CuSr in #194; r2SCAN+rVV10; strain ε of the layer when freed from the bulk 0.2 %; center-to-center distance between adjacent layers in the bulk 7.74 Å; shortest interatomic distance between layers 4.50 Å